Simulation summary

## amorphous InGaZnO4 generated with a cooling rate of 270 K/ps, O atom (neighbours Zn at 1.90 Å (which has 4 O), Zn at 1.95 Å (4 O), In at 2.09 Å (5 O), Zn at 2.09 Å (5 O); 3.29 Å from the defect) at an O vacancy (charge 0; the missing O was bonded to 1 In, 1 Ga and 1 Zn; nearest metals Ga at 1.6 Å, In at 2.4 Å, Zn at 2.5 Å, Zn at 2.8 Å and In at 3.0 Å), convolved with a 1 eV broadening function, energies calibrated on the observed peak of ZnO
r2SCAN with a full core hole results
remark: not checked against measurements; a learned potential made the glass; it may ionize in a larger cell
cross section at the 1st of 4 maxima in the O K-edge NEXAFS spectrum: 0.79 Mb
oxygen K-edge photoabsorption cross section at peak 2 of 4: 0.73 Mb
σ_abs at the 3rd of 4 O K-edge peaks: 0.95 Mb
σ_abs at the 4th of 4 O K-edge maxima: 0.51 Mb

## wurtzite AlN (space group P63mc), Na dopant on an Al site, total magnetic moment 1 μB for q = -1 and 0 μB for q = -2
r²SCAN results
remark: such barriers missed their lab check, and real ones can be far lower
Marcus activation energy for hole capture by the defect in charge state -2: 0.39 eV